formula; space group; functional; elongation ratio of the Wulff shape; flatness of the minimum-surface-energy crystal shape; Wulff area ratio A_{hkl}/A_total for the dominant form [%]; area-averaged γ of the equilibrium crystal shape (ECS) [J/m²]; ΔE_f (5 nm particle) [eV atom⁻¹]; ECS sphericity
Bi3 Sb1 Se3; P2₁/m; r²SCAN+rVV10; 1.33; 1.43; 35; 0.30; -0.155; 0.87